First-principles data

[LAK] NiPdMn2 (space group I4/mmm) (remark: not the ground state; doubtful: it includes the strain energy of another functional's geometry): energy of mixing from NiMn and PdMn in the Pm-3m structure = 61.03 meV/atom
[DFT (PBE)] zinc monoxide (ZnO), (10-10) film, ~11 Å thick, outermost Zn replaced by Mg: mean distance to the nearest neighbour = 1.949 Å, height between the outermost atoms = 9.478 Å, distance from a replaced site to the nearest atom of the rest of the film = 1.892 Å
[DFT (PBEsol)] LuNbO4 (space group I41/amd): volume = 13.9 Å³/atom
[PET-OMat-S (machine-learned potential)] wurtzite AlAs (space group P63mc), (10-10) surface, 13.8 Å film: surface energy = 0.63 J/m2
[DFT (PBE)] triclinic ordered GaAlSi0.25Ge0.75O5 (space group P1, no. 1): theoretical band gap = 3.08 eV
[DFT (PBE)] LiCaSb (space group P4/nmm), neutral Ca interstitial, under +1% of biaxial strain in the (001) plane (on the ordered crystal's own axes), 24-atom cell: theoretical widest gap near the Fermi level = 0.771 eV, theoretical gap between filled and empty levels = 0.000 eV
[HSE06@PBE] rhombohedral CsO3Cl (space group R3m, no. 160): theoretical band gap = 6.99 eV
[DFT-LDA] AgAu4In5 (space group Pm): density of states within about 0.4 eV of the Fermi level = 0.320 states/eV per atom
[DFT (PBE)] rhombohedral HfTi3CN3 (space group R3m, no. 160), neutral antisite titanium on the hafnium sublattice, 32 atoms per supercell: mean outward shift of the defect site's first shell of neighbours = -0.030 Å, largest shift of a host atom = 0.037 Å
[DFT (PBE)] SrIn2As2 (space group P63/mmc), (11-20) surface, 4.3 Å film: electron affinity = 3.11 eV
[r2SCAN meta-GGA] CoCu2 (space group Fm-3m), (311) surface, 6.6 Å film (remark: doubtful: the cells may differ in a second way, such as a distortion that only some of them made, so their differences needn't come from the stated change): work function = 4.24 eV
[r2SCAN meta-GGA] tetragonal tetrapalladium sulfide (Pd4S) (space group P-42_1c, no. 114), (100) surface, 5.1 Å slab: density of states within about 0.2 eV of the Fermi level = 1.007 states/eV per atom